formula	space group	method	result
Sr2UNpN6	C2/m	DFT-r2SCAN	plasma frequency 2.66 eV; rms Fermi velocity 2.91 ×10⁵ m/s; resistivity times mean free path 21.3 ×10⁻¹⁶ Ω m²; lowest plasma frequency 1.96 eV; highest plasma frequency 2.98 eV; resistivity times mean free path along best axis 18.3 ×10⁻¹⁶ Ω m²
GaZnZr	P6$_3$/mmc	DFT-r2SCAN	electrons per atom (filled shells, Ga 4p) 2.9; band centre from the Fermi level (filled shells, Ga 4p) -2.90 eV